[r²SCAN] TiAuGa₂ (P4/mmm): EFG V_zz (Au) = 18.5 ×10²¹ V/m², η of the EFG at Au = 0.00
[r²SCAN] HfZrAu₆ (Pmm2): EFG V_zz (Hf) = 1.00 ×10²¹ V/m², η of the EFG at Hf = 0.85, modulus of the hafnium nuclear quadrupole coupling e²Qq/h = 81.4 MHz, highest zero-field quadrupole resonance frequency of the Hf nuclei = 16.1 MHz
[r²SCAN] Ta₄Pt₂C (Fd3̄m): EFG V_zz (Pt) = -9.47 ×10²¹ V/m², η of the EFG at Pt = 0.00
[r2SCAN+rVV10] HgC4N2H4Cl2 (C2/m): EFG V_zz (Hg) = -8.96 ×10²¹ V/m², η of the EFG at Hg = 0.13, modulus of the mercury nuclear quadrupole coupling e²Qq/h = 83.9 MHz, highest zero-field quadrupole resonance frequency of the Hg nuclei = 42.1 MHz, EFG V_zz (C) = 3.55 ×10²¹ V/m²